First-principles data

Q: What does r2SCAN give for CaIrFeGe2 [I-4m2]?
A: The average DOS within approximately ±0.2 eV of the Fermi level is 0.560 states/eV per atom, the DOS spin polarization near EF is -7.14 % and the largest single-site spin moment (m_max) is 2.076 Bohr magnetons.